Computed values

gaseous BaI, name: barium monoiodide / binary-encounter-Bethe (BEB) theory on Hartree-Fock orbitals with an ωB97M-V threshold (remark: this method missed its lab check; too low, as an outer core shell is left out) / peak value of the total electron ionisation cross-section Q_ion: 13.1 Å²
gaseous PHCl2, name: dichlorophosphine / binary-encounter-Bethe (BEB) theory on G0W0 levels//ωB97X-D3(BJ) (remark: this method missed its lab check) / peak value of the total electron ionisation cross-section Q_ion: 10.7 Å²